1. Y₈Ge₅Bi in I-4, tetragonal: r2SCAN net magnetic moment 0.1 μB per atom